First-principles data

When the (010) surface of InS (Pnnm) (5.3 Å film) is calculated with GGA-PBE, the work function is 4.68 eV.
When CsCl-type LiPb (110) (t_film = 7.4 Å) is calculated with PBE+D3, the work function is 3.89 eV.
When a thin (001)-oriented layer of tungsten molybdenum silicide W₂MoSi₆ (~10 Å slab cut parallel to {100} of the tetragonal parent structure, with Nb occupying the outermost W sites) is calculated with DFT-LDA, the work function is 4.94 eV.
We ran GGA-PBE on the (112̄0) surface of Lu-Hf-Zr compound LuHf₂Zr (P6̄m2, no. 187) (t_film = 4.8 Å) and found that its work function is 3.15 eV.
When the (100) surface of Ru-Cu-Al compound Ru₂CuAl (Pmn2₁, no. 31) (t_film = 4.3 Å) is calculated with GGA-PBE, the work function is 4.84 eV.
When Nb₂CN (100) (Imm2, no. 44) (t_film = 7.5 Å) is calculated with GGA-PBE, the work function is 3.95 eV.
We ran r²SCAN+SOC on a (010) film of MgAl5 (about 7 Å thick ({110} on the underlying cubic axes)) and found that its work function is 3.94 eV.
When the (100) surface of iron vanadium silicide FeVSi₂ (P2₁, no. 4) (t_film = 13.7 Å) is calculated with GGA-PBEsol (remark: doubtful), the work function is 3.79 eV.
We ran GGA-PBEsol on the (10-10) surface of PtAu (R-3m) (6.5 Å film) and found that its work function is 5.63 eV.
When the (010) surface of Hf-Zn-Sn compound Hf₄ZnSn (C2/m, no. 12) (t_film = 7.3 Å) is calculated with GGA-PBE, the work function is 3.69 eV.
When a thin (101)-oriented layer of copper oxide CuO (around 8 Å in thickness) is calculated with PBE+U, the work function is 5.40 eV.
We ran DFT-LDA on the (100) surface of titanium vanadium oxide TiVO₄ (Cmmm, no. 65) (t_film = 6.4 Å) and found that its work function is 5.70 eV.
We ran GGA-PBE on the (110) surface of beryllium iron cobalt silicide BeFeCoSi (F4̄3m, no. 216) (t_film = 5.6 Å) (remark: doubtful) and found that its work function is 4.57 eV.
We ran GGA-PBE on the (100) surface of WTaSi4 (Cmmm) (9.2 Å film) and found that its work function is 4.25 eV.
When the (001) surface of Ta-Nb compound Ta₃Nb₂ (C2/m, no. 12) (t_film = 10.3 Å) is calculated with r²SCAN+rVV10, the work function is 3.80 eV.
When the (110) surface of tantalum niobium carbide TaNbC₂ (P4/mmm, no. 123) (t_film = 8.9 Å) is calculated with DFT-LDA, the work function is 3.68 eV.